compound	space group	case	method	result	observed
Ba2Ga3Al4Ge	P-4m2	+4.5% biaxial strain in the (001) plane	rMS-RPBEl	electronic DOS in a window of about ±0.2 eV centered on the Fermi energy 0.316 states/eV per atom	-
orthorhombic Ag1 Ba1 Lu1 S3	Cmcm	(001) in-plane biaxial strain of -1%	DFT (r2SCAN)	CBM effective mass 0.63 m₀	-
Ta3WC4	Pm-3m	-	DFT (PBEsol)	average volume per atom 10.7 Å³ per atom	-
orthorhombic Ga1 Ir1	Pnma	-	hybrid DFT (HSE06)	calculated VBM–CBM gap 0.00 eV	-
NiAs-type AlAs	-	-	MACE-MPA-0 (machine-learned potential)	C44 36.91 GPa; ν (Hill average) 0.313; longitudinal sound velocity v_l (polycrystalline) 5.290 km/s; isotropic aggregate V_S 2.762 km/s; Θ_D (elastic) 347.5 K	AlAs (F-43m): Poisson's ratio = 0.27, longitudinal speed of sound = 5.7 km/s (approximate, derived from GaAs/AlAs superlattice line frequencies with elastic model, along growth axis, Raman folded acoustic phonons); AlAs (sphalerite, F-43m): Debye temperature = 400 K
RbLiTiF6	P312	-	PET-MAD-S 1.6 (machine-learned potential)	VRH shear modulus G 13.67 GPa; Young's modulus (Voigt–Reuss–Hill average) 35.55 GPa; C11 52.31 GPa; C12 21.13 GPa; C13 19.03 GPa; C33 45.19 GPa	-
trigonal Nb10 Pb7	P-31m	(0001) biaxial strain, ε_∥ = -2.4%, ε_⊥ = 0	hybrid DFT (HSE06)	calculated VBM–CBM gap 0.00 eV	-
trigonal Fr1 K1 Na1 P1	P-3m1	-	N12-SX	calculated VBM–CBM gap 0.32 eV	-